DFT results

- formation of Mo(CH3C(O)CC(CH3)O)(acac)2* + OH* from Mo(acac)3* + O* over Mo(110), acac: acetylacetonate: rev-vdW-DF2 (remark: the barrier may be too low, as DFT didn't follow the whole path) carbon-hydrogen distance in the activated complex (bond being broken) 1.63 Å, hydrogen-oxygen distance in the activated complex (bond being formed) 1.10 Å, modulus of the imaginary harmonic frequency of the transition structure on a rigid slab 340 cm⁻¹, net Bader charge of the adsorbate at the transition state -3.40 e, zero-point energy correction to the forward activation energy -0.12 eV